DFT results

* a-InGaZnO$_4$ obtained at a quenching rate of 270 K ps⁻¹, O atom (bonded to 1 In, 1 Ga and 1 Zn; 2.79 Å from the defect) at interstitial H (charge -1; as H on metal; nearest metals Zn at 1.7 Å, In at 1.8 Å, Ga at 2.5 Å, Zn at 3.3 Å and Zn at 3.3 Å): LAK on r2SCAN geometries (remark: such values missed their lab check; a learned potential made the glass; usually not the lowest form at this charge) quadrupole coupling C_Q of ¹⁷O 3.54 MHz